Calculated properties

Task: estimate the HISS+SOC result for the (110) surface of chalcopyrite GaAlAs2 (space group I-42d) (18.0 Å film).
Answer: computed direct gap E_g,dir 2.283 eV